Task: estimate the DFT-r2SCAN result for a Zn atom (bonded to 4 O; 3.43 Å from the defect) at an O vacancy holding one H (charge +1; as H on metal; the missing O was bonded to 1 In and 3 Zn; nearest metals Zn at 1.8 Å, Zn at 2.0 Å, In at 2.2 Å, Zn at 2.6 Å and Ga at 3.3 Å) in amorphous InGaZnO4 (remark: not checked against measurements; a learned potential made the glass; without the cell's charged background, about 0.2 eV higher per unit of positive charge; with the core hole its sign may differ).
Answer: initial-state Zn 1s core-level shift (CLS) from the mean Zn binding energy in the defect-free film 0.26 eV and Zn 1s BE shift (initial state only, same atom, defective minus pristine) 0.05 eV

Q: What does DFT-r2SCAN give for a Zn atom (bonded to 4 O; 3.68 Å from the defect) at an O vacancy holding one H (charge +1; as H on metal; the missing O was bonded to 1 In and 2 Zn; nearest metals Zn at 1.8 Å, In at 2.0 Å, Zn at 3.0 Å, Zn at 3.1 Å and Ga at 3.1 Å) in amorphous oxide with a metal composition of In:Ga:Zn = 1:1:4 (remark: not checked against measurements; a learned potential made the glass; without the cell's charged background, about 0.2 eV higher per unit of positive charge; with the core hole its sign may differ)?
A: The initial-state Zn 1s core-level shift (CLS) from the mean Zn binding energy in the defect-free film is 0.32 eV and the Zn 1s BE shift (initial state only, same atom, defective minus pristine) is 0.13 eV.